Simulation summary

## HfPdNiAl intermetallic (space group P-6m2, #187), (11-20) slab, film thickness 4.1 Å
DFT (LDA) results
density of states N(E) averaged over approximately EF ± 0.2 eV: 0.790 states/eV per atom

## MgZr4InC2 (space group P-6m2), neutral In vacancy, 32-atom cell, from the pure elements
MACE-MPA-0 (machine-learned potential) results
defect formation energy: 2.07 eV

## indium gallium selenide (InGaSe2) (space group P3m1, #156)
hybrid DFT (HSE06) results
calculated largest energy gap near the Fermi level: 1.293 eV
calculated highest occupied to lowest unoccupied eigenvalue gap: 1.293 eV

## TiZn intermetallic (space group P4/mmm, #123), (101) slab, film thickness 9.0 Å
DFT (r2SCAN) results
density of states N(E) averaged over approximately EF ± 0.2 eV: 1.245 states/eV per atom

## gamma-TeO2 (space group P212121), (100) surface, 8.6 Å film
MACE-MPA-0 (machine-learned potential) results
surface formation energy: 0.45 J/m²

## TiCu2 intermetallic (space group P6_3/mmc, #194)
PET-OMat-S (machine-learned potential) results
elastic stiffness coefficient c44: 41.36 GPa
Poisson's ratio νH in the Hill approximation: 0.325
longitudinal acoustic velocity (polycrystalline average): 5.154 km/s
vt (polycrystal): 2.623 km/s
Debye temperature (elastic): 365.8 K

## Mo1 Se1 Te1 (space group P6_3mc, #186), freestanding sheet, 4-layer-thick film
rev-vdW-DF2 results
remark: doubtful
electron work function: 5.68 eV

## cesium magnesium bromide (Cs2MgBr4) (space group I4/mmm, #139), (100) slab, film thickness 5.4 Å
DFT (r2SCAN) results
calculated energy band gap: 4.47 eV

## PdCoO2 delafossite
DFT (LDA) results
density of states N(E) averaged over approximately EF ± 0.4 eV: 0.457 states/eV per atom

## zirconium titanium vanadium carbide (Zr2TiVC4) (space group R3m, #160)
DFT (PBEsol) results
density of states N(E) averaged over approximately EF ± 0.2 eV: 0.323 states/eV per atom
isotropic shear modulus μ (Hill approximation): 180.0 GPa
E_VRH: 438.2 GPa
elastic stiffness coefficient c11: 486.3 GPa
elastic stiffness coefficient c12: 135.9 GPa
elastic stiffness coefficient c13: 149.9 GPa

## As3 Sb1 Si2 Zn2 (space group C2, #5)
DSH results
calculated largest energy gap near the Fermi level: 1.318 eV
calculated highest occupied to lowest unoccupied eigenvalue gap: 1.318 eV

## titanium nickel sulfide (Ti3NiS6) (space group P-31c, #163), Zr_Ti center (site 2 of 2), sublattice concentration 1/12
hybrid DFT (HSE06) results
substitution energy: -0.36 eV

## W3Pd intermetallic (space group Pm-3n, #223)
DFT (PBEsol) results
density of states N(E) averaged over approximately EF ± 0.4 eV: 0.906 states/eV per atom
isotropic shear modulus μ (Hill approximation): 104.2 GPa
E_VRH: 280.3 GPa
elastic stiffness coefficient c11: 581.7 GPa
elastic stiffness coefficient c12: 159.5 GPa
elastic stiffness coefficient c44: 62.24 GPa

## Sc3Ir2Zn (space group P4/mmm), (110) surface, 4.5 Å film
r2SCAN+SOC results
remark: doubtful
density of states N(E) averaged over approximately EF ± 0.2 eV: 0.447 states/eV per atom

## As2 Ba3 Cu2 O2 Sr1 (space group Pm, #6)
AM05 results
remark: doubtful: it includes the strain energy of another functional's geometry
formation enthalpy: -1.36 eV atom⁻¹

## Ru4Rh3 intermetallic (space group P6_3/m, #176), (0001) slab, film thickness 10.7 Å
HSE12 results
electron work function: 5.04 eV

## Sc2Cu2In intermetallic (space group P4/mbm, #127), Pt_Cu center, sublattice concentration 1/12
MS-PBEl results
density of states N(E) averaged over approximately EF ± 0.4 eV: 0.627 states/eV per atom

## strontium iridium oxide (Sr3IrO6) (space group P2_1/c, #14), neutral Va_Sr center (8-fold site), periodic cell with 40 atoms
DFT (r2SCAN) results
remark: not the ground state
net spin magnetization integrated over the cell: 10 μ_B
maximum spin magnetic moment on a single atom: 1.295 μ_B

## CoAl2 intermetallic (space group P4/mmm, #123)
mBEEF results
density of states N(E) averaged over approximately EF ± 0.4 eV: 0.414 states/eV per atom

## Al3 In1 P3 Sb1 (space group Cm, #8)
hybrid DFT (HSE06) results
calculated energy band gap: 1.07 eV

## AgZn2GaSe4 (space group I-42m), Cl substituting for Se, 1 in 16
DFT (r2SCAN) results
calculated largest energy gap near the Fermi level: 1.015 eV
calculated highest occupied to lowest unoccupied eigenvalue gap: 0.000 eV

## Bi2Ti4O11 (space group C2/m), Zr substituting for Ti (site 2 of 2), 1 in 8
DFT (r2SCAN) results
calculated largest energy gap near the Fermi level: 2.621 eV
calculated highest occupied to lowest unoccupied eigenvalue gap: 2.621 eV
lab value: undoped Bi2Ti4O11 (monoclinic, C2/c): optical gap = 3.24 eV (powder, UV-Vis diffuse reflectance)

## Co2In2SnBi intermetallic (space group Cm, #8)
r2SCAN-L results
density of states N(E) averaged over approximately EF ± 0.4 eV: 0.778 states/eV per atom

## indium tantalum niobium oxide (In2TaNbO8) (space group P2, #3)
DFT (PBEsol) results
mean nearest-neighbour (NN) distance of niobium for a coordination number of 6: 2.001 Å
mean nearest-neighbour (NN) distance of tantalum for a coordination number of 6: 2.001 Å

## MgCoB (space group P4/nmm)
DFT (PBEsol) results
formation enthalpy: -0.25 eV atom⁻¹

## YNiO3 (space group Pnma), (100) surface, 5.5 Å film
DFT (r2SCAN) results
surface formation energy: 1.44 J/m²

## CrAl (space group P4/nmm)
hybrid DFT (HSE06) results
calculated energy band gap: 0.00 eV

## Ba2Y2Bi2S (space group I4/mmm)
hybrid DFT (HSE06) results
remark: doubtful: it includes the strain energy of another functional's geometry
formation enthalpy: -1.35 eV atom⁻¹

## CaLa2Bi9 intermetallic (space group P4/mmm, #123), neutral Va_Bi center (site 1 of 4), periodic cell with 24 atoms
DFT (r2SCAN) results
mean radial displacement of the defect's first coordination shell (positive outward): -0.060 Å
maximum change in position of a host atom: 0.165 Å

## scandium hafnium boride (ScHf2B6) (space group P-31m, #162)
DFT (r2SCAN) results
density of states N(E) averaged over approximately EF ± 0.4 eV: 0.157 states/eV per atom

## PtZn3 intermetallic (space group C2/m, #12), neutral Pt_Zn center (site 3 of 3), Pt-rich case, periodic cell with 32 atoms
DFT (r2SCAN) results
defect formation energy: -1.12 eV

## RhPt3Al4 intermetallic (space group R3, #146)
r2SCAN+SOC results
density of states N(E) averaged over approximately EF ± 0.4 eV: 0.395 states/eV per atom